DFT results

formula; symmetry; case; functional; remark; result
polar orthorhombic hafnium(IV) oxide; Pca21; O vacancy, lowest-energy configuration for each charge state; hybrid DFT (HSE06); "the supercell may bias an open shell's anisotropy; its two charges lie on unlike sites or axes; a charge isn't stable at this strain; not checked against measurements"; (+2/+1) charge transition level above the VBM at +2% biaxial strain in the (001) plane 3.959 eV
ordered Hf0.5Zr0.5O2; Pc; oxygen divacancy, chemically ordered alloy, most stable configuration at every charge state; hybrid DFT (HSE06); "the supercell may bias an open shell's anisotropy; its two charges lie on unlike sites or axes; a charge isn't stable at this strain; not checked against measurements"; (+2/+1) charge transition level above the VBM at +2% biaxial strain in the (001) plane 3.905 eV
alpha-quartz silicon(IV) oxide; -; Zn-for-Si substitution, lowest-energy configuration for each charge state; hybrid DFT (HSE06); "the supercell may bias an open shell's anisotropy; it may have changed its form; not checked against measurements"; (-1/-2) charge transition level above the VBM at +2% biaxial strain in the (001) plane 3.229 eV
β-trisilicon tetranitride; -; C-for-Si substitution paired with a P-for-Si substitution, lowest-energy configuration for each charge state; hybrid DFT (HSE06); "the supercell may bias an open shell's anisotropy; its two charges lie on unlike sites or axes; a charge isn't stable at this strain; not checked against measurements"; (+1/0) charge transition level above the VBM at +2% biaxial strain in the (001) plane 3.674 eV